Computed values

(101) surface of α-cristobalite SiO2 with 4.9 Q³ silanols/nm², band of the O-H stretch of OH bonded to Al (one mode per cell) at the reacting site after the step Al-O-H* + HfCl4 → Al-O-HfCl3* + HCl (earlier: AlMe3 monomer binds at O-H and loses Me as CH4, then H2O replaces the grafted group's Me with OH, releasing CH4 (twice)), supercell cross-section 1.6 nm² by rev-vdW-DF2 (remark: not checked against measurements; the product may have lower forms) → infrared band strength per cell for out-of-plane polarisation 30 km/mol